Computed values

| compound | case | theory | remark | result |
|---|---|---|---|---|
| gaseous Ga(NHMe) | name: (methylamido)gallium | binary-encounter-Bethe (BEB) theory on Hartree-Fock orbitals with an ωB97M-V threshold | not checked against measurements | total electron impact ionisation cross-section at 10 eV 0.565 Å²; total electron impact ionisation cross-section at 12 eV 1.33 Å²; total electron impact ionisation cross-section at 15 eV 2.37 Å² |
| gaseous Ti(OEt) | name: ethoxotitanium | binary-encounter-Bethe (BEB) theory on Hartree-Fock orbitals with an ωB97M-V threshold | not checked against measurements; a ground state's spin is unsure | total electron impact ionisation cross-section at 10 eV 1.68 Å²; total electron impact ionisation cross-section at 12 eV 2.46 Å²; total electron impact ionisation cross-section at 15 eV 3.76 Å² |
| gaseous SnMe3(OCH2CF3) | name: trimethyl(2,2,2-trifluoroethoxo)tin | binary-encounter-Bethe (BEB) theory on G0W0 levels//ωB97X-D3(BJ) | not checked against measurements | total electron impact ionisation cross-section at 10 eV 9.56e-05 Å²; total electron impact ionisation cross-section at 12 eV 0.539 Å²; total electron impact ionisation cross-section at 15 eV 1.99 Å²; total electron impact ionisation cross-section at 20 eV 6.35 Å²; total electron impact ionisation cross-section at 30 eV 13.5 Å²; total electron impact ionisation cross-section at 50 eV 20.0 Å² |
| gaseous AlMe3(AsH3) | name: (arsine)trimethylaluminium | binary-encounter-Bethe (BEB) theory on G0W0 levels//ωB97X-D3(BJ) | not checked against measurements | total electron impact ionisation cross-section at 10 eV 0.147 Å²; total electron impact ionisation cross-section at 12 eV 1.02 Å²; total electron impact ionisation cross-section at 15 eV 3.39 Å²; total electron impact ionisation cross-section at 20 eV 8.23 Å²; total electron impact ionisation cross-section at 30 eV 14.5 Å²; total electron impact ionisation cross-section at 50 eV 18.6 Å² |
| gaseous MoSCl3 | name: trichlorosulfidomolybdenum | binary-encounter-Bethe (BEB) theory on G0W0 levels//ωB97X-D3(BJ) | not checked against measurements | total electron impact ionisation cross-section at 10 eV 0.104 Å²; total electron impact ionisation cross-section at 12 eV 0.529 Å²; total electron impact ionisation cross-section at 15 eV 3.07 Å²; total electron impact ionisation cross-section at 20 eV 7.80 Å²; total electron impact ionisation cross-section at 30 eV 13.7 Å²; total electron impact ionisation cross-section at 50 eV 18.1 Å² |
| gaseous Te(NH2) | name: amidotellurium | binary-encounter-Bethe (BEB) theory on G0W0 levels//ωB97X-D3(BJ) | not checked against measurements | total electron impact ionisation cross-section at 10 eV 0.830 Å²; total electron impact ionisation cross-section at 12 eV 1.81 Å²; total electron impact ionisation cross-section at 15 eV 3.24 Å²; total electron impact ionisation cross-section at 20 eV 5.11 Å²; total electron impact ionisation cross-section at 30 eV 7.37 Å²; total electron impact ionisation cross-section at 50 eV 8.66 Å² |
| gaseous SbCl3(thf) | name: trichloro(tetrahydrofuran)antimony | binary-encounter-Bethe (BEB) theory on Hartree-Fock orbitals with an ωB97M-V threshold | not checked against measurements | total electron impact ionisation cross-section at 10 eV 0.0233 Å²; total electron impact ionisation cross-section at 12 eV 0.386 Å²; total electron impact ionisation cross-section at 15 eV 2.69 Å²; total electron impact ionisation cross-section at 20 eV 8.06 Å²; total electron impact ionisation cross-section at 30 eV 15.9 Å²; total electron impact ionisation cross-section at 50 eV 22.5 Å² |
| gaseous Nb(tBu)Cl4 | name: (tert-butyl)tetrachloroniobium | binary-encounter-Bethe (BEB) theory on Hartree-Fock orbitals with an ωB97M-V threshold | not checked against measurements | total electron impact ionisation cross-section at 10 eV 0.0307 Å²; total electron impact ionisation cross-section at 12 eV 0.339 Å²; total electron impact ionisation cross-section at 15 eV 2.44 Å²; total electron impact ionisation cross-section at 20 eV 8.52 Å²; total electron impact ionisation cross-section at 30 eV 17.1 Å²; total electron impact ionisation cross-section at 50 eV 24.3 Å² |
| gaseous GeCl2(PH3) | name: dichloro(phosphine)germanium | binary-encounter-Bethe (BEB) theory on G0W0 levels//ωB97X-D3(BJ) | not checked against measurements | total electron impact ionisation cross-section at 10 eV 0.137 Å²; total electron impact ionisation cross-section at 12 eV 1.00 Å²; total electron impact ionisation cross-section at 15 eV 3.47 Å²; total electron impact ionisation cross-section at 20 eV 7.55 Å²; total electron impact ionisation cross-section at 30 eV 12.7 Å²; total electron impact ionisation cross-section at 50 eV 16.0 Å² |
| gaseous MnEt(CO)5 | name: pentacarbonyl(ethyl)manganese | binary-encounter-Bethe (BEB) theory on Hartree-Fock orbitals with an ωB97M-V threshold | not checked against measurements; its ionization threshold is unsure | total electron impact ionisation cross-section at 10 eV 0.357 Å²; total electron impact ionisation cross-section at 12 eV 0.984 Å²; total electron impact ionisation cross-section at 15 eV 2.14 Å²; total electron impact ionisation cross-section at 20 eV 5.18 Å²; total electron impact ionisation cross-section at 30 eV 11.9 Å²; total electron impact ionisation cross-section at 50 eV 18.6 Å² |
| gaseous LaCl2(SMe) | name: dichloro(methanethiolato)lanthanum | binary-encounter-Bethe (BEB) theory on G0W0 levels//ωB97X-D3(BJ) | not checked against measurements | total electron impact ionisation cross-section at 10 eV 0.212 Å²; total electron impact ionisation cross-section at 12 eV 1.32 Å²; total electron impact ionisation cross-section at 15 eV 4.56 Å²; total electron impact ionisation cross-section at 20 eV 9.31 Å²; total electron impact ionisation cross-section at 30 eV 15.2 Å²; total electron impact ionisation cross-section at 50 eV 19.5 Å² |
| gaseous AlCl(OSiH3) | name: chloro(siloxo)aluminium | binary-encounter-Bethe (BEB) theory on G0W0 levels//ωB97X-D3(BJ) | not checked against measurements | total electron impact ionisation cross-section at 10 eV 0.139 Å²; total electron impact ionisation cross-section at 12 eV 0.432 Å²; total electron impact ionisation cross-section at 15 eV 2.00 Å²; total electron impact ionisation cross-section at 20 eV 5.02 Å²; total electron impact ionisation cross-section at 30 eV 8.92 Å²; total electron impact ionisation cross-section at 50 eV 11.7 Å² |
| gaseous AlMe2(CH2Ph) | name: (benzyl)dimethylaluminium | binary-encounter-Bethe (BEB) theory on G0W0 levels//ωB97X-D3(BJ) | not checked against measurements | total electron impact ionisation cross-section at 10 eV 0.522 Å²; total electron impact ionisation cross-section at 12 eV 1.77 Å²; total electron impact ionisation cross-section at 15 eV 4.88 Å²; total electron impact ionisation cross-section at 20 eV 11.1 Å²; total electron impact ionisation cross-section at 30 eV 19.7 Å²; total electron impact ionisation cross-section at 50 eV 26.1 Å² |
| gaseous OsBr3 | name: osmium tribromide | binary-encounter-Bethe (BEB) theory on G0W0 levels//ωB97X-D3(BJ) | not checked against measurements | total electron impact ionisation cross-section at 10 eV 0.201 Å²; total electron impact ionisation cross-section at 12 eV 1.23 Å²; total electron impact ionisation cross-section at 15 eV 4.41 Å²; total electron impact ionisation cross-section at 20 eV 9.22 Å²; total electron impact ionisation cross-section at 30 eV 14.8 Å²; total electron impact ionisation cross-section at 50 eV 18.5 Å² |
| gaseous SiMeCl | name: chloro(methyl)silicon | binary-encounter-Bethe (BEB) theory on G0W0 levels//ωB97X-D3(BJ) | not checked against measurements | total electron impact ionisation cross-section at 10 eV 0.195 Å²; total electron impact ionisation cross-section at 12 eV 0.645 Å²; total electron impact ionisation cross-section at 15 eV 2.00 Å²; total electron impact ionisation cross-section at 20 eV 4.61 Å²; total electron impact ionisation cross-section at 30 eV 7.91 Å²; total electron impact ionisation cross-section at 50 eV 10.2 Å² |
| gaseous GaMe2(tBu) | name: (tert-butyl)dimethylgallium | binary-encounter-Bethe (BEB) theory on G0W0 levels//ωB97X-D3(BJ) | not checked against measurements | total electron impact ionisation cross-section at 10 eV 0.245 Å²; total electron impact ionisation cross-section at 12 eV 0.895 Å²; total electron impact ionisation cross-section at 15 eV 3.06 Å²; total electron impact ionisation cross-section at 20 eV 8.19 Å²; total electron impact ionisation cross-section at 30 eV 15.3 Å²; total electron impact ionisation cross-section at 50 eV 20.9 Å² |
| gaseous TeH(NiPr2) | name: (diisopropylamido)hydridotellurium | binary-encounter-Bethe (BEB) theory on Hartree-Fock orbitals with an ωB97M-V threshold | not checked against measurements | total electron impact ionisation cross-section at 10 eV 0.981 Å²; total electron impact ionisation cross-section at 12 eV 2.05 Å²; total electron impact ionisation cross-section at 15 eV 4.33 Å²; total electron impact ionisation cross-section at 20 eV 9.51 Å²; total electron impact ionisation cross-section at 30 eV 16.9 Å²; total electron impact ionisation cross-section at 50 eV 22.7 Å² |
| gaseous RhBr3 | name: rhodium tribromide | binary-encounter-Bethe (BEB) theory on Hartree-Fock orbitals with an ωB97M-V threshold | not checked against measurements; a ground state's spin is unsure | total electron impact ionisation cross-section at 10 eV 0.109 Å²; total electron impact ionisation cross-section at 12 eV 0.954 Å²; total electron impact ionisation cross-section at 15 eV 3.44 Å² |
| gaseous AlMe3(py) | name: trimethyl(pyridine)aluminium | binary-encounter-Bethe (BEB) theory on G0W0 levels//ωB97X-D3(BJ) | not checked against measurements | total electron impact ionisation cross-section at 10 eV 0.373 Å²; total electron impact ionisation cross-section at 12 eV 1.45 Å²; total electron impact ionisation cross-section at 15 eV 4.63 Å²; total electron impact ionisation cross-section at 20 eV 10.6 Å²; total electron impact ionisation cross-section at 30 eV 19.1 Å²; total electron impact ionisation cross-section at 50 eV 25.7 Å² |
| gaseous Ti(NMe2)3(OSiH3) | name: tris(dimethylamido)(siloxo)titanium | binary-encounter-Bethe (BEB) theory on G0W0 levels//ωB97X-D3(BJ) | not checked against measurements | total electron impact ionisation cross-section at 10 eV 0.814 Å²; total electron impact ionisation cross-section at 12 eV 2.21 Å²; total electron impact ionisation cross-section at 15 eV 5.74 Å²; total electron impact ionisation cross-section at 20 eV 13.8 Å²; total electron impact ionisation cross-section at 30 eV 25.3 Å²; total electron impact ionisation cross-section at 50 eV 34.4 Å² |
| gaseous Al2Me6 | name: trimethylaluminium dimer | binary-encounter-Bethe (BEB) theory on G0W0 levels//ωB97X-D3(BJ) | not checked against measurements | total electron impact ionisation cross-section at 10 eV 0.0179 Å²; total electron impact ionisation cross-section at 12 eV 1.02 Å²; total electron impact ionisation cross-section at 15 eV 3.83 Å²; total electron impact ionisation cross-section at 20 eV 10.3 Å²; total electron impact ionisation cross-section at 30 eV 19.0 Å²; total electron impact ionisation cross-section at 50 eV 25.2 Å² |
| gaseous Rh(hfac)(C2H4)2 | name: bis(ethylene)(hexafluoroacetylacetonato)rhodium | binary-encounter-Bethe (BEB) theory on Hartree-Fock orbitals with an ωB97M-V threshold | not checked against measurements | total electron impact ionisation cross-section at 10 eV 0.245 Å² |
| gaseous As(tBu) | name: (tert-butyl)arsenic | binary-encounter-Bethe (BEB) theory on G0W0 levels//ωB97X-D3(BJ) | not checked against measurements | total electron impact ionisation cross-section at 10 eV 0.446 Å²; total electron impact ionisation cross-section at 12 eV 1.32 Å²; total electron impact ionisation cross-section at 15 eV 3.14 Å²; total electron impact ionisation cross-section at 20 eV 6.91 Å²; total electron impact ionisation cross-section at 30 eV 12.1 Å²; total electron impact ionisation cross-section at 50 eV 15.7 Å² |
| gaseous SiF(NHMe) | name: fluoro(methylamido)silicon | binary-encounter-Bethe (BEB) theory on G0W0 levels//ωB97X-D3(BJ) | not checked against measurements | total electron impact ionisation cross-section at 10 eV 0.0616 Å²; total electron impact ionisation cross-section at 12 eV 0.583 Å²; total electron impact ionisation cross-section at 15 eV 1.42 Å²; total electron impact ionisation cross-section at 20 eV 3.40 Å²; total electron impact ionisation cross-section at 30 eV 6.41 Å²; total electron impact ionisation cross-section at 50 eV 8.98 Å² |